Computed values

r2SCAN+rVV10 predicts that Na₂BiAuCl₆ (space group No. 1) has a hole mass along an axis tilted 3° from [110] of 0.70 m0, a hole mass along an axis tilted 14° from [11̄1] of 9.7 m0 and a hole mass along an axis tilted 24° from [011] of 18 m0.